Computed values

According to MACE-MPA-0 (machine-learned potential), tetragonal LuTaO<sub>4</sub> (I-4m2, #119) has a ΔE<sub>f</sub> of -3.44 eV atom⁻¹.
At the PBE level, NaIn3 (Pm-3m) (on the lattice of NaPb3) shows a theoretical band gap E<sub>g</sub> of 0.00 eV.
According to PBEsol, rhombohedral Mg<sub>2</sub>TiSiO<sub>6</sub> (R3, #146) (+2.4% uniaxial strain along [11-20], other dimensions held) has a mean NN distance of 1.864 Å, a shortest Si–neighbor distance in the first coordination shell of 1.755 Å and a longest Si–X distance (X = first-shell neighbor) of 1.916 Å.
According to PBEsol, Ag2Ga (P-62m) has a mean atomic volume of 16.3 Å^3/atom.